Computed values

a collision-limit estimate on PBE0-D3(BJ) predicts that the gas-phase reaction NbO(OH)3 → NbO(OH)2 + OH (remark: not checked against measurements) has an upper bound on log10(k∞/s⁻¹) at 200 °C of -35.2, an upper bound on log10(k∞/s⁻¹) at 300 °C of -25.8 and an upper bound on log10(k∞/s⁻¹) at 400 °C of -19.3. a collision-limit estimate on ωB97M-V//PBE0-D3(BJ) gives the gas-phase reaction InMe2(Me-amd) → InMe2 + Me-amd (Me-amd: N,N'-dimethylacetamidinato) (remark: not checked against measurements) an upper bound on log10(k∞/s⁻¹) at 200 °C of -19.2, an upper bound on log10(k∞/s⁻¹) at 300 °C of -12.4 and an upper bound on log10(k∞/s⁻¹) at 400 °C of -7.5. a collision-limit estimate on CCSD(T)//PBE0-D3(BJ) gives the gas-phase reaction VI4 → VI3 + I (remark: not checked against measurements; the program warned about an electronic state) an upper bound on log10(k∞/s⁻¹) at 200 °C of -3.7, an upper bound on log10(k∞/s⁻¹) at 300 °C of 0.0 and an upper bound on log10(k∞/s⁻¹) at 400 °C of 2.6. a collision-limit estimate on r²SCAN-D4//PBE0-D3(BJ) predicts that the gas-phase reaction [GaCl2(OtBu)]2 → 2 GaCl2(OtBu) (remark: not checked against measurements) has an upper bound on log10(k∞/s⁻¹) at 200 °C of -5.7, an upper bound on log10(k∞/s⁻¹) at 300 °C of -1.0 and an upper bound on log10(k∞/s⁻¹) at 400 °C of 2.2. a collision-limit estimate on PBE0-D3(BJ) gives the gas-phase reaction YCp2Ph → YCp2 + Ph (remark: not checked against measurements) an upper bound on log10(k∞/s⁻¹) at 200 °C of -17.4, an upper bound on log10(k∞/s⁻¹) at 300 °C of -11.0 and an upper bound on log10(k∞/s⁻¹) at 400 °C of -6.5. a collision-limit estimate on r²SCAN-D4//PBE0-D3(BJ) gives the gas-phase reaction Hf(OiPr)4 → Hf(OiPr)3 + OiPr (remark: not checked against measurements) an upper bound on log10(k∞/s⁻¹) at 200 °C of -31.5, an upper bound on log10(k∞/s⁻¹) at 300 °C of -22.3 and an upper bound on log10(k∞/s⁻¹) at 400 °C of -15.9. a collision-limit estimate on CCSD(T)//PBE0-D3(BJ) predicts that the gas-phase reaction AlH2(CF3) → AlH(CF3) + H (remark: not checked against measurements) has an upper bound on log10(k∞/s⁻¹) at 200 °C of -22.8, an upper bound on log10(k∞/s⁻¹) at 300 °C of -15.9 and an upper bound on log10(k∞/s⁻¹) at 400 °C of -11.1. a collision-limit estimate on r²SCAN-D4//PBE0-D3(BJ) gives the gas-phase reaction TiCl2(OiPr)2 → TiCl(OiPr)2 + Cl (remark: not checked against measurements) an upper bound on log10(k∞/s⁻¹) at 200 °C of -30.3, an upper bound on log10(k∞/s⁻¹) at 300 °C of -22.0 and an upper bound on log10(k∞/s⁻¹) at 400 °C of -16.1. a collision-limit estimate on ωB97M-V//PBE0-D3(BJ) gives the gas-phase reaction Nb(NtBu)(NMe2)3 → Nb(NtBu)(NMe2)2 + NMe2 (remark: not checked against measurements) an upper bound on log10(k∞/s⁻¹) at 200 °C of -17.4, an upper bound on log10(k∞/s⁻¹) at 300 °C of -10.8 and an upper bound on log10(k∞/s⁻¹) at 400 °C of -6.1. a collision-limit estimate on ωB97M(2)//PBE0-D3(BJ) predicts that the gas-phase reaction CoMe(CO)4 → CoMe(CO)3 + CO (remark: not checked against measurements; a ground state's spin is unsure) has an upper bound on log10(k∞/s⁻¹) at 200 °C of -0.3, an upper bound on log10(k∞/s⁻¹) at 300 °C of 3.0 and an upper bound on log10(k∞/s⁻¹) at 400 °C of 5.3. a collision-limit estimate on CCSD(T)//PBE0-D3(BJ) gives the gas-phase reaction WF5Cl → WF5 + Cl (remark: not checked against measurements) an upper bound on log10(k∞/s⁻¹) at 200 °C of -16.6, an upper bound on log10(k∞/s⁻¹) at 300 °C of -10.6 and an upper bound on log10(k∞/s⁻¹) at 400 °C of -6.4. a collision-limit estimate on ωB97M-V//PBE0-D3(BJ) predicts that the gas-phase reaction CHF3 → CHF2 + F (remark: not checked against measurements) has an upper bound on log10(k∞/s⁻¹) at 200 °C of -40.4, an upper bound on log10(k∞/s⁻¹) at 300 °C of -30.1 and an upper bound on log10(k∞/s⁻¹) at 400 °C of -23.0. a collision-limit estimate on CCSD(T)//PBE0-D3(BJ) predicts that the gas-phase reaction GeH3(SiMe3) → GeH3 + SiMe3 (remark: not checked against measurements) has an upper bound on log10(k∞/s⁻¹) at 200 °C of -16.7, an upper bound on log10(k∞/s⁻¹) at 300 °C of -10.6 and an upper bound on log10(k∞/s⁻¹) at 400 °C of -6.3. a collision-limit estimate on CCSD(T)//PBE0-D3(BJ) gives the gas-phase reaction MoCp(allyl)(CO)2 → MoCp(allyl)(CO) + CO (remark: not checked against measurements; a ground state's spin is unsure) an upper bound on log10(k∞/s⁻¹) at 200 °C of -3.4, an upper bound on log10(k∞/s⁻¹) at 300 °C of 0.4 and an upper bound on log10(k∞/s⁻¹) at 400 °C of 3.1. a collision-limit estimate on ωB97M-V//PBE0-D3(BJ) gives the gas-phase reaction SeH(OMe) → SeH + OMe (remark: not checked against measurements) an upper bound on log10(k∞/s⁻¹) at 200 °C of -5.4, an upper bound on log10(k∞/s⁻¹) at 300 °C of -1.5 and an upper bound on log10(k∞/s⁻¹) at 400 °C of 1.2. a collision-limit estimate on CCSD(T)//PBE0-D3(BJ) gives the gas-phase reaction AsH2(NEt2) → AsH2 + NEt2 (remark: not checked against measurements) an upper bound on log10(k∞/s⁻¹) at 200 °C of -5.6, an upper bound on log10(k∞/s⁻¹) at 300 °C of -1.4 and an upper bound on log10(k∞/s⁻¹) at 400 °C of 1.6. a collision-limit estimate on PBE0-D3(BJ) gives the gas-phase reaction AgCl → Ag + Cl (remark: not checked against measurements) an upper bound on log10(k∞/s⁻¹) at 200 °C of -19.0, an upper bound on log10(k∞/s⁻¹) at 300 °C of -13.1 and an upper bound on log10(k∞/s⁻¹) at 400 °C of -9.0. a collision-limit estimate on ωB97M(2)//PBE0-D3(BJ) predicts that the gas-phase reaction SnMe3(NMe2) → SnMe3 + NMe2 (remark: not checked against measurements) has an upper bound on log10(k∞/s⁻¹) at 200 °C of -10.9, an upper bound on log10(k∞/s⁻¹) at 300 °C of -5.6 and an upper bound on log10(k∞/s⁻¹) at 400 °C of -2.0. a collision-limit estimate on CCSD(T)//PBE0-D3(BJ) predicts that the gas-phase reaction P(SiMe3)Cl2 → PCl2 + SiMe3 (remark: not checked against measurements) has an upper bound on log10(k∞/s⁻¹) at 200 °C of -12.0, an upper bound on log10(k∞/s⁻¹) at 300 °C of -6.6 and an upper bound on log10(k∞/s⁻¹) at 400 °C of -2.8. a collision-limit estimate on ωB97M-V//PBE0-D3(BJ) gives the gas-phase reaction TiCl3(O2CH) → TiCl3 + O2CH (remark: not checked against measurements) an upper bound on log10(k∞/s⁻¹) at 200 °C of -21.4, an upper bound on log10(k∞/s⁻¹) at 300 °C of -14.3 and an upper bound on log10(k∞/s⁻¹) at 400 °C of -9.4. a collision-limit estimate on PBE0-D3(BJ) gives the gas-phase reaction BiH2Cl → BiH2 + Cl (remark: not checked against measurements) an upper bound on log10(k∞/s⁻¹) at 200 °C of -16.9, an upper bound on log10(k∞/s⁻¹) at 300 °C of -11.2 and an upper bound on log10(k∞/s⁻¹) at 400 °C of -7.2. a collision-limit estimate on CCSD(T)//PBE0-D3(BJ) predicts that the gas-phase reaction MoOCl3 → MoCl3 + O (remark: not checked against measurements) has an upper bound on log10(k∞/s⁻¹) at 200 °C of -47.9, an upper bound on log10(k∞/s⁻¹) at 300 °C of -36.6 and an upper bound on log10(k∞/s⁻¹) at 400 °C of -28.7. a collision-limit estimate on r²SCAN-D4//PBE0-D3(BJ) gives the gas-phase reaction InF3(OH2) → InF3 + H2O (remark: not checked against measurements) an upper bound on log10(k∞/s⁻¹) at 200 °C of 5.6, an upper bound on log10(k∞/s⁻¹) at 300 °C of 7.4 and an upper bound on log10(k∞/s⁻¹) at 400 °C of 8.7. a collision-limit estimate on PBE0-D3(BJ) gives the gas-phase reaction Ti(NMe2)3(SMe) → Ti(NMe2)3 + SMe (remark: not checked against measurements) an upper bound on log10(k∞/s⁻¹) at 200 °C of -16.9, an upper bound on log10(k∞/s⁻¹) at 300 °C of -10.7 and an upper bound on log10(k∞/s⁻¹) at 400 °C of -6.4.